Calculated properties

Formula & Case & Method & Remark & Negative of the energy of occupied level 17 relative to vacuum, counted from the highest, degenerate levels grouped [eV] & Negative of the energy of occupied level 18 relative to vacuum, counted from the highest, degenerate levels grouped [eV] & Negative of the energy of occupied level 19 relative to vacuum, counted from the highest, degenerate levels grouped [eV] & Negative of the energy of occupied level 20 relative to vacuum, counted from the highest, degenerate levels grouped [eV] & Negative of the energy of occupied level 21 relative to vacuum, counted from the highest, degenerate levels grouped [eV] & Negative of the energy of occupied level 22 relative to vacuum, counted from the highest, degenerate levels grouped [eV] \\
\hline
gaseous Ge(OH)(dmap) & name: (1-dimethylamino-2-propoxo)(hydroxo)germanium & G0W0@ωB97X-D3(BJ)//ωB97X-D3(BJ) & not checked against measurements & 20.7 & 22.8 & 23.7 & 24.3 & 29.1 & 29.3 \\